DFT results

Crystal, Space group, Case, Functional, Remark, "Overall reaction energy, normalized per atom removed [eV]"
CuCl(110), -, "reaction Cu* + Cl* + DME(g) → Cu vacancy + CuCl(DME)(g) (DME = 1,2-dimethoxyethane) at a top Cu atom (originally bonded to 3 Cl), 1.60 nm² slab cell", RPBE//r²SCAN+rVV10, "not checked against measurements; the whole slab distorted, so it may not be the real surface", 0.60
SnF₄(001), -, "reaction Sn* + 4 F* + CF3COOH(g) → Sn vacancy + SnF3(CF3COO)(g) + HF(g) at a top Sn atom (originally bonded to 6 F), 1.65 nm² slab cell", RPBE//r²SCAN+rVV10, r2SCAN+rVV10 missed its lab check on which materials etch, 1.58
bulk GaF3, R-3c, etch reaction GaF3(s) + 2 C2H6(g) → GaF(C2H5)2(g) + 2 HF(g), HSE06-D3(BJ)//r²SCAN+rVV10, only r2SCAN+rVV10 has a lab check's verdict, 4.08
α-AlF3(01-12) with one added AlF3 unit, -, "reaction Al* + 3 F* + 3 CF3COOH(g) → Al(CF3COO)3(g) + 3 HF(g) at the added Al atom (originally bonded to 5 F), 1.92 nm² cell", ωB97M-V//r²SCAN+rVV10, r2SCAN+rVV10 missed its lab check on which materials etch, 3.27
CoCl₂(10-14) + 1 CoCl₂ unit, -, "reaction Co* + 2 Cl* + HNMe2(g) → CoCl(NMe2)(g) + HCl(g) at the added Co atom (originally bonded to 4 Cl), 1.49 nm² slab cell", RPBE//r²SCAN+rVV10, r2SCAN+rVV10 missed its lab check on which materials etch; its electronic state is in doubt, 1.15
bulk CoF2, P42/mnm, etch reaction CoF2(s) + Hacac(g) → CoF(acac)(g) + HF(g), r²SCAN+rVV10, -, 2.36
β-phase ZrF₄(-111), -, "reaction Zr* + 4 F* + 4 SiBr4(g) → Zr vacancy + ZrBr4(g) + 4 SiFBr3(g) at a top Zr atom (originally bonded to 6 F), 1.80 nm² slab cell", HSE06-D3(BJ)//r²SCAN+rVV10, r2SCAN+rVV10 missed its lab check on which materials etch, 1.21
HfF₄(-111), -, "reaction Hf* + 4 F* + Zn(C2H5)2(g) → Hf vacancy + HfF3(C2H5)(g) + ZnF(C2H5)(g) at a top Hf atom (originally bonded to 6 F), 1.78 nm² slab cell", rev-vdW-DF2//r²SCAN+rVV10, r2SCAN+rVV10 missed its lab check on which materials etch, 3.35